DFT results

beta-Si3N4 by r²SCAN => computed minimum direct band gap 5.20 eV [expt.: Si3N4 (γ, spinel, Fd-3m): band gap = 5.05 eV]
SrBi2Te4 (R-3m, #166) by HSE06 => computed minimum direct band gap 1.12 eV, computed band gap with SOC 0.08 eV
BaSrCeZrO6 (P21, #4) by HSE06 => computed minimum direct band gap 4.22 eV, computed band gap with SOC 4.11 eV
Cu8GeS6 (Pna21, #33) by r2SCANh => computed minimum direct band gap 1.97 eV, mass per unit volume 5.24 g cm⁻³, ΔE vs. competing phases 38 meV/atom [expt.: Cu8GeS6 (α, orthorhombic, Pmn21): density = 5.358 g/cm³ (from X-ray cell)]
PbAl2Te4 (P4/nbm, #125) by HSE06 => computed minimum direct band gap 1.84 eV
Al2Ge2O7 (P21/c, #14) by HSE06 => computed minimum direct band gap 5.46 eV, computed band gap with SOC 5.46 eV
chalcopyrite CdSnP2 (I-42d) by HSE06 => computed minimum direct band gap 1.15 eV, computed band gap with SOC 1.14 eV [expt.: band gap = 1.17 eV (chalcopyrite), band gap = 1.17 eV (chalcopyrite, direct, lowest interband transition A)]
SiTeS (C2/m, #12) by HSE06 => computed minimum direct band gap 2.32 eV, computed band gap with SOC 1.89 eV